At the r2SCAN ΔSCF on HSE06 geometries level, an O atom (bonded to 2 Si at 1.62 to 1.63 Å with an angle of 129°; 4.1 Å from the defect's centre; 2.1 Å into the amorphous SiO2 from the interface) at an O dangling bond (backed by one Si) with added CH3 (charge 0; 4.8 Å into the amorphous SiO2 from the interface) in a stack of (001)Si/SiO2 structure (remark: atoms' shifts narrowly missed their lab check; one small model of the interface) shows an O 1s core-level shift relative to the same atom in the defect-free structure of -0.33 eV.
At the PBEsol level, the band of the antisymmetric Ru-C stretch of C bonded to O and Ru (mixed with the skeletal bend at Ru bonded to six C and O; rock of CH3 bonded to C; the lower in wavenumber of 2 such; one mode per cell) at the reacting site after the step Ru(dmbd)(CO)3 → Ru(dmbd)(CO)2* + CO (dmbd = 2,3-dimethylbutadiene) on hydroxylated alpha-Al2O3 (0001) carrying 15.3 × 10¹⁴ bridging OH/cm² (cell covering 1.4 square nanometres) (remark: not checked against measurements; the product may have lower forms) shows an IR intensity per cell from the dynamic dipole normal to the surface of 0.5 km/mol.
At the HSE06 level, Se on C's site in C [Fd-3m] (charge -1, spin 1/2, about Cs symmetry, nucleus: C with 4 C at 1.52 to 1.56 Å, 2.56 Å from the atom with the most spin) (remark: this charge is never the stable one; probably depends on the cell's size) shows a ¹³C hyperfine tensor eigenvalue with the smallest absolute value of 33.4 MHz, a middle principal component of the carbon-13 HFC tensor (ordered by magnitude) of 33.9 MHz, a largest-magnitude principal component of the carbon-13 HFC tensor of 35.3 MHz and a core contribution to A_iso(¹³C) of 1.47 MHz.
According to optB88-vdW//rev-vdW-DF2, the reaction WBr5(g) + 5/4 SiH4(g) → W(s) + 5/4 SiBr4(g) + 5/2 H2(g) (remark: this method missed its lab check, putting depositions too far uphill) has an electronic energy of reaction of -2.56 eV, a Gibbs free energy change at 200 °C for gaseous reactants and products each at 1 bar of -3.28 eV, a Gibbs free energy change at 300 °C for gaseous reactants and products each at 1 bar of -3.41 eV and a Gibbs free energy change at 400 °C for gaseous reactants and products each at 1 bar of -3.54 eV.
According to HSE06 on r2SCAN geometries, an In atom (bonded to 5 O; to 6 O without the defect; 2.46 Å from the defect) at an O vacancy (charge +2; the missing O was bonded to 2 In and 2 Ga; nearest metals Ga at 2.4 Å, In at 2.5 Å, Ga at 2.6 Å, In at 2.9 Å and In at 3.6 Å) in amorphous In-Ga-Zn-O (In:Ga:Zn = 2:3:1) (remark: such values missed their lab check, which had only other elements; a learned potential made the glass) has a C_Q (e²qQ/h) of ¹¹⁵In of 191 MHz.
At the LAK ΔSCF on r2SCAN geometries level, an In atom (with a share of the trapped electrons; neighbours O at 2.12, 2.20, 2.21 and 2.34 Å; nearest metal Ga at 2.69 Å; 4.77 Å from the defect) at interstitial H (charge -1; as a hydroxyl; nearest metals Ga at 2.3 Å, In at 2.5 Å, Ga at 2.5 Å, In at 2.6 Å and In at 2.9 Å) in amorphous In-Ga-Zn-O (In:Ga:Zn = 3:2:1) (remark: not checked against measurements; a learned potential made the glass; metals trap two of the electrons, and in HSE06 such forms are almost never as stable as charge +1; includes a lasting rearrangement of the glass; without the cell's charged background, about 0.2 eV higher per unit of positive charge) shows an In 3d core-level shift (CLS) from the mean In binding energy in the pristine film of -0.08 eV.
At the r2SCAN ΔSCF level, an iridium interstitial in hexagonal gallium nitride (charge +3, atom: Ga with 4 N at 1.81 to 2.10 Å and 1 Ir at 2.33 Å, 2.3 Å from the defect) (remark: such values missed their lab check, which had only other elements) shows a Ga 2p XPS chemical shift relative to the defect-free host of 1.99 eV, an initial-state contribution to the Ga 2p core-level shift relative to the perfect crystal of 2.14 eV and a ΔEB(Ga 2p) due to final-state effects (vs. the pristine host) of -0.15 eV.
At the r2SCAN level, substitutional P on a Si site at the C54 TiSi2(001)/bcc Ta(110) coincidence interface (substituting for Si 3.5 Å from the interface plane, one solute atom per 1.18 nm², matched at 6:15 surface cells, rotated by 10.7°, Ta strained by 1.6% and 0.2%, with a the shortest axis and c the longest) (remark: not checked against measurements; an idealized interface, with no sites tried inside the Ta) shows a solute binding energy relative to a substitutional site in bulk TiSi2, negative if bound of -0.22 eV.
According to LAK on r2SCAN geometries, a Ga atom (bonded to 4 O at 1.81 to 1.87 Å) (the highest in coupling of 3 such) in amorphous In-Ga-Zn-O (In:Ga:Zn = 1:4:1) (quenched structure 6, no defects) (remark: such values missed their lab check; a learned potential made the glass) has a C_Q(⁷¹Ga) of -7.2 MHz.
According to rev-vdW-DF2, the reaction Mo((CH3)3CN)2Cl2* → Mo((CH3)3CN)2Cl* + Cl* on Mo(110) precovered with 6.8 Cl per nm² (1.75 nm² cell) (remark: this method missed its lab check on clean surfaces' barriers; an earlier saddle may be higher) has an Ea,app (from the gas-phase reactant) of -1.67 eV.
According to ωB97M-V/SMD//B3LYP-D4, Si–O bond cleavage in the low-k organosilicate cluster model Si(CH3)(OH)2–OSi(OH)3 by HF2⁻ with NH4⁺ in aqueous solution (microsolvated by 3 additional H2O, c(preassociated etchant) = 1 mol/L, associative path) (remark: this method missed its lab check) has a gas-phase electronic term ΔE‡_gas of the Gibbs energy of activation at 25 °C of -45.1 kJ mol⁻¹, an implicit solvation term in ΔG‡ (25 °C) of 20.8 kJ mol⁻¹, a ZPE contribution to ΔG‡ at 25 °C of 16.3 kJ mol⁻¹, a thermal enthalpy correction to ΔG‡ (excluding ZPE) at 25 °C of -6.9 kJ mol⁻¹ and a −TΔS contribution to ΔG‡ at 25 °C of 70.5 kJ mol⁻¹.
According to HSE06, a carbon-for-oxygen substitution in bixbyite indium oxide [Ia-3, No. 206] (charge +3, spin 1/2, about C1 symmetry, nucleus: In with 5 O at 2.09 to 2.18 Å, 4.19 Å from the atom with the most spin) (remark: this charge is never the stable one; the isotropic part lacks core polarization) has a principal ¹¹⁵In hyperfine coupling constant of smallest magnitude of 54.3 MHz, an intermediate-magnitude principal value of the ¹¹⁵In hyperfine tensor of 54.5 MHz and a principal ¹¹⁵In hyperfine coupling constant of largest magnitude of 60.5 MHz.
According to r2SCAN, a Si dangling bond (backed by two O and one Si) with added NH2 near the interface of SiO2 on Si0.75Ge0.25(110) strained to Si (1.4 Å into the amorphous SiO2 from interface 1) (remark: one site in one model; this method missed its lab check) has a length of the N-H bond, charge 0 of 1.011 Å, a nitrogen–hydrogen harmonic stretching wavenumber, charge state 0 of 3565 cm^-1, an anharmonic N-H stretch wavenumber, charge state 0 of 3419 cm^-1, a harmonic ω(N-D) at charge state 0 of 2605 cm^-1 and an anharmonic fundamental N–²H stretch wavenumber, charge state 0 of 2527 cm^-1.
At the r2SCAN+rVV10 level, an N atom (bonded to 2 C and Si) of intact adsorbed SiH3(NEt2) on H-covered Ru(0001) (θ = 1 ML, fcc sites) (coverage = 0.99/nm2) shows a minimum N–C bond length of 1.47 Å, a N-C bond length (max) of 1.48 Å, a d_N-Si of 1.76 Å and a vertical distance above the highest heavy atom of the adsorbate-free surface of 2.8 Å.
According to optB88-vdW//rev-vdW-DF2, O3* → O2* + O* on Rh(211) precovered with 1.7 hfac nm⁻² (1.78 nm² cell, hfac: hexafluoroacetylacetonate) (remark: the same calculation in rev-vdW-DF2 missed its lab check on clean surfaces' barriers; the layer has a lower arrangement that the search missed; the search may have missed a lower arrangement of the layer) has a transition-state energy relative to the separately adsorbed products of 2.65 eV and an Ea,app (from the gas-phase reactant) of -3.11 eV.
At the HISS level, a vacancy on the titanium sublattice in antiferrodistortive strontium titanate (net magnetization 1 μB (q = -1), 0 μB (q = -2), metastable geometry for q = -1) (remark: one charge is never the lowest (negative U); depends on the cell's size; may include a distortion of the host itself; such values missed their lab check) shows a vertical photoluminescence energy for electron capture at charge -1 of 1.25 eV and a vertical photoionization energy for hole emission from charge state -1 of 2.81 eV.
At the rev-vdW-DF2 level, the reaction of Co2(CO)8(g) with SiH2I2(g) to give Co2Si(s), 8 CO(g) and 2 HI(g) (remark: this method missed its lab check, putting depositions too far uphill) shows an electronic energy of reaction of 6.23 eV, a Gibbs free energy change at 200 °C for gaseous reactants and products each at 1 bar of 0.32 eV, a Gibbs free energy change at 300 °C for gaseous reactants and products each at 1 bar of -0.80 eV and a Gibbs free energy change at 400 °C for gaseous reactants and products each at 1 bar of -1.90 eV.
At the DD-PBE0 on HSE06 geometries level, Hf on Si's site next to S on O's site in α-quartz SiO2 [P3221] (charge -1, spin 1/2, about C1 symmetry, nucleus: O with 2 Si at 1.59 to 1.64 Å, 3.82 Å from the atom with the most spin) (remark: this charge is never the stable one) shows an isotropic part of the ¹⁷O hyperfine tensor of -17.6 MHz, an electron–nuclear dipolar coupling constant T for ¹⁷O (A∥ = A_iso + 2T) of -4.28 MHz, an electric quadrupole interaction constant eQV_zz/h of O-17 of -5.12 MHz and a ∫(ρ↑ − ρ↓) dV over the atom's Voronoi cell of 0.036 electrons.
At the PBEsol on HSE06 geometries level, Zn on Ga's site next to a vacancy of O in InGaZnO4 [P2/m] (Ga and Zn ordered in rows, charge 0, spin 1/2, on the O site with 2 Ga and 2 Zn at a mean 1.99 Å, about Cs symmetry, nucleus: In with 6 O at 2.15 to 2.21 Å, 3.57 Å from the atom with the most spin, mean of 2 alike) (remark: this charge is never the stable one) shows a CQ(¹¹⁵In) of 136 MHz and a ∫(ρ↑ − ρ↓) dV over the atom's Voronoi cell of 0.004 electrons.
According to HSE06 on r2SCAN geometries, an O atom (bonded to 1 Ga and 2 Zn; to 1 Ga and 3 Zn without the defect; 2.75 Å from the defect) at an O vacancy with one H 3.7 Å away (charge -1; as H on metal; the missing O was bonded to 1 Ga and 3 Zn; the metals nearest to the vacant site are Ga at 1.3 Å, Ga at 1.7 Å, Zn at 2.3 Å, Zn at 3.3 Å and Zn at 3.4 Å) in amorphous In-Ga-Zn-O (In:Ga:Zn = 1:3:6) (remark: such values missed their lab check; a learned potential made the glass; metals trap two of the electrons, and in HSE06 such forms are almost never as stable as charge +1) has a ¹⁷O quadrupole coupling constant (C_Q) of 6.04 MHz.
At the r2SCAN ΔSCF on r2SCAN+rVV10 geometries level, an O atom (in ClMoO2; bonded to Mo, and to 2 Ni of the surface) of reacted MoO2Cl2 (split into ClMoO2 (on Ni) and Cl (on Ni)) on clean (111) surface of nickel (coverage = 1.20/nm2) (remark: not checked against measurements; other products may be lower) shows an O 1s binding energy shift relative to O bonded to Mo in gas-phase MoO2Cl2 (work function of the adsorbate-free surface added) of -3.20 eV, an O 1s BE shift, initial-state part (adsorbate-free surface WF added, reference: O bonded to Mo in gas-phase MoO2Cl2) of -0.15 eV and an O 1s BE shift due to final-state effects, referenced to O bound to Mo in MoO2Cl2 vapor (WF of the adsorbate-free surface added to the BE) of -3.05 eV.
At the rev-vdW-DF2 level, AlH2(Me-amd) adsorbed on Cu(111) (Me-amd: N,N'-dimethylacetamidinate) (remark: this method missed its lab check; some starts fell apart, so it may be short-lived) shows an E_ads (negative if bound) of -1.17 eV and a formation energy relative to Al(s), CH4(g), NH3(g) and H2(g) of 2.93 eV.
At the LAK on r2SCAN geometries level, ZnO (P63mc) with P on 6.25% of the Zn sites (2.6×10²¹ cm⁻³) (periodic array of neutral dopants, at the undoped r2SCAN lattice, site symmetry m, no spin-orbit coupling) (remark: not checked against measurements) shows an εF − εc for rigid undoped-host bands at matched electron concentration of 1.737 eV and a rigid-band density of states at the Fermi level of the undoped host at the same electron concentration of 3.3e+21 per eV per cm³.
According to rev-vdW-DF2//r2SCAN+rVV10, the removal of one surface atom as Co(g) on initially bare CoSi2(111), ending in a Si-Co-Si trilayer, after adsorbing 0.9 N per nm² (1.10 nm² cell) (remark: not checked against measurements; a rebuilt layer, which a real surface needn't reach; an upper bound; r2SCAN+rVV10's magnetism here may be an artefact) has an energy of removal at the most favourable site found, using surface ligands where any are needed of 5.83 eV.